| compound | system | theory | remark | equilibrium charge state at E_F = E_VBM of monolayer WSe₂ [e] | stable charge state with the Fermi level at the conduction band minimum of monolayer WSe₂ [e] |
|---|---|---|---|---|---|
| selenium vacancy near the interface of amorphous Al₂O₃ on monolayer WSe₂ | 1.6 Å from interface 1, on the WSe₂ monolayer side | TASK | one site in one model; shallow levels aren't counted; includes a wider rearrangement of the stack | 0.00 | -1 |